First-principles data

With r2SCAN, we obtain for LiCuHgCl₄ [I4̄] a net magnetic moment of 0.00 μB/atom.
Calculations on Ni₄FeO₅ [C2/m] with r²SCAN+U yield a net magnetic moment of 0.00 μB/atom.
With r2SCAN, we obtain for TmAg₄Zn [Cmc2₁] (remark: 4f moments left out) a net magnetic moment of 0.00 μB/atom.
Calculations on LuPt3 [P63/mmc] with PBE yield a net magnetic moment of 0.00 μB/atom.
Calculations on ordered InSb₀.₅As₀.₅ [P4̄m2] with r²SCAN+rVV10 yield a net magnetic moment of 0.00 μB/atom.
With r²SCANh, we obtain for Li₂MgCdAs₂ [P4̄m2] a net magnetic moment of 0.00 μB/atom.
With r2SCAN, we obtain for pyrochlore Bi₂Ti₂O₇ a net magnetic moment of 0.00 μB/atom.
With r2SCAN, we obtain for LiMgH3 [R3c] a net magnetic moment of 0.00 μB/atom.
With r2SCAN, we obtain for Li5BO4 [Pmmn] a net magnetic moment of 0.00 μB/atom.
With r²SCAN+rVV10, we obtain for KNiO2 [P2/m] a net magnetic moment of 0.00 μB/atom.
With r²SCAN+U, we obtain for K2CrCl4 [Cmce] (remark: the magnetic order is undecided) a net magnetic moment of 0.57 μB/atom.
Calculations on AlSbF6 [R-3] with r²SCAN+rVV10 yield a net magnetic moment of 0.00 μB/atom.
With r2SCAN, we obtain for Mn₂WAl [Fm3̄m] a net magnetic moment of 1.29 μB/atom.
Calculations on MoNiSi [Imma] with r2SCAN yield a net magnetic moment of 0.00 μB/atom.
With HSE06, we obtain for BaLuCuTeS₂ [Cmcm] a net magnetic moment of 0.00 μB/atom.
With r2SCAN, we obtain for Zr5Nb2O12 [Imm2] a net magnetic moment of 0.00 μB/atom.
Calculations on MgMn2Cl6 [Pnnm] with r²SCAN+U yield a net magnetic moment of 0.00 μB/atom.
With PBE, we obtain for CrH₃ [Pm3̄n] a net magnetic moment of 0.53 μB/atom.
Calculations on TeSe₂ [P2/m] with r²SCAN+D4 yield a net magnetic moment of 0.00 μB/atom.
With r2SCAN, we obtain for WOCl₃ [P4̄2₁m] a net magnetic moment of 0.00 μB/atom.
With r2SCAN, we obtain for LuFe4Al8 [I4/mmm] a net magnetic moment of 0.52 μB/atom.
With r2SCAN, we obtain for CoTh₂N₃ [Immm] a net magnetic moment of 0.00 μB/atom.
Calculations on TaNF [C2] with r2SCAN (remark: the magnetic order is undecided) yield a net magnetic moment of 0.00 μB/atom.
Calculations on CsCo₂As₂ [I4/mmm] with r²SCAN+rVV10 yield a net magnetic moment of 0.00 μB/atom.
With r²SCAN+rVV10, we obtain for PbCdS₂ [R3̄m] a net magnetic moment of 0.00 μB/atom.
With r2SCAN, we obtain for CsCa(CO₃)F [P6̄2m] a net magnetic moment of 0.00 μB/atom.
Calculations on ZnIn2S4 [Imma] with r²SCAN+rVV10 yield a net magnetic moment of 0.00 μB/atom.
Calculations on NaYSi2O4(OH)4 [P1] with HSE06 yield a net magnetic moment of 0.00 μB/atom.
Calculations on LuSBr [Pmmn] with r²SCANh yield a net magnetic moment of 0.00 μB/atom.
Calculations on Y₂MgB₄O₁₀ [P2₁/c] with r2SCAN yield a net magnetic moment of 0.00 μB/atom.
With PBE, we obtain for Ho₃Pt₂Si₃ [Cmcm] (remark: 4f moments left out) a net magnetic moment of 0.00 μB/atom.
With r2SCAN, we obtain for CaAlGe [I4₁md] a net magnetic moment of 0.00 μB/atom.